Calculated properties

hexagonal ZrFeGa (P-62m) was studied in MACE-MPA-0 (machine-learned potential), where its polycrystalline shear modulus in the Voigt-Reuss-Hill approximation equals 49.34 GPa, its E_VRH equals 130.4 GPa, its c11 equals 190.7 GPa, its c12 equals 90.41 GPa, its c13 equals 100.6 GPa and its c33 equals 140.3 GPa.

Sc substituting for Y in YAG (Y3Al5O12) (Ia-3d) (1 in 12) was studied in DFT-PBEsol, where its substitution energy equals 0.68 eV.